Computed values

Pu₆ZrO₁₂ in #148 was studied in r2SCAN meta-GGA, where its net moment equals 1.47 μB/atom.
Rh₇Ir₃ in #12 was studied in DFT (PBEsol), where its net moment equals 0.00 μB/atom.
CaZn2F6 in Pbcn was studied in r²SCAN+rVV10, where its net moment equals 0.00 μB/atom.
ErNiSn in #62 was studied in r2SCAN meta-GGA (remark: 4f moments left out), where its net moment equals 0.00 μB/atom.
Ba₂SiSe₂S₂ in #11 was studied in r2SCAN meta-GGA, where its net moment equals 0.00 μB/atom.
Experiment gives Ni2MnGa (Fm-3m) a saturation moment per atom of 1.05 μB. Within r2SCAN meta-GGA, Ni₂MnGa in #123 is found to have a net moment of 1.18 μB/atom.
CsCdP in #194 was studied in r²SCAN+rVV10, where its net moment equals 0.00 μB/atom.
Within MS2, Ta₂Nb₃ in #69 is found to have a net moment of 0.00 μB/atom.
Ba₂LaRuO₆ in #12 was studied in SCAN, where its net moment equals 0.00 μB/atom.
Within r²SCAN+rVV10, Pb7Sn8MoTe16 in Fmm2 is found to have a net moment of 0.12 μB/atom.
Ag₈Hf₄(AsO₄)(PO₄)₇ in #1 was studied in r²SCANh, where its net moment equals 0.00 μB/atom.
Within r2SCAN meta-GGA, diamond-cubic germanium is found to have a net moment of 0.00 μB/atom.
Within r2SCAN meta-GGA, Sc₃CuAl₃Ge₂ in #189 is found to have a net moment of 0.00 μB/atom.
Cs4Cu3F10 in C2/m was studied in r²SCAN+U+rVV10, where its net moment equals 0.00 μB/atom.
Ni2ZrSn in Fm-3m was studied in r2SCAN meta-GGA, where its net moment equals 0.00 μB/atom.
Within r2SCAN meta-GGA, Rh2HfSi in Fm-3m is found to have a net moment of 0.00 μB/atom.
Pr₁₅LuI₁₆O₈₀ in #5 was studied in r2SCAN meta-GGA (remark: 4f moments left out), where its net moment equals 0.00 μB/atom.
Within PBE0, silver tetrafluoroaurate in #140 is found to have a net moment of 0.00 μB/atom.
YMnSi in P4/nmm was studied in DFT (PBEsol) (remark: the magnetic order is undecided), where its net moment equals 0.61 μB/atom.
Within r2SCAN meta-GGA, MnFe₁₅P₆₄ in #5 (remark: the magnetic order is undecided) is found to have a net moment of 0.01 μB/atom.
Within HSE06+D3, wurtz-stannite AgCd₂GaS₄ is found to have a net moment of 0.00 μB/atom.
Mn₅Co in #65 was studied in r2SCAN meta-GGA, where its net moment equals 0.00 μB/atom.
Within r²SCANh, MnIn₁₇Al₁₈P₃₆ in #6 (remark: the magnetic order is undecided) is found to have a net moment of 0.06 μB/atom.
ZnGa2SiAs4 in I-42m was studied in r²SCAN+rVV10, where its net moment equals 0.00 μB/atom.